Cu2SSiTe2 (Cm) by r2SCAN meta-GGA -> mean atomic volume 22.8 A^3/atom
Na2ScInBr6 (R3) by PET-OMat-S (machine-learned potential) -> formation energy -1.58 eV atom⁻¹